DFT results

Formula & System & Theory & Remark & Calculated Eg [eV] \\
\hline
Sb2S3 & sheet & GGA-PBEsol & doubtful: the cells may differ in a second way, such as a distortion that only some of them made, so their differences needn't come from the stated change & 1.18 \\